Crystal, Space group, Case, Method, Electronic DOS in a window of about ±0.2 eV centered on the Fermi energy [states/eV per atom], Total energy per atom referenced to zero strain [meV per atom], Mean biaxial stress (tension positive) [GPa]
Ga₂NAs, "R3m, No. 160", +0.8% (0001) biaxial strain, DFT-LDA, 0.125, 1.358, 1.577